DFT results

Within DFT (PBE), BiIn$_3$O$_6$ [R3] ((11$\bar{2}$0) plane strained biaxially by -1.2%) is found to have a conduction-band effective mass of 0.85 m_e.